Simulation summary

gaseous NbF5(OMe2), name: (dimethyl ether)pentafluoroniobium / ωB97X-D3(BJ) / maximum F-Nb-O angle: 179 °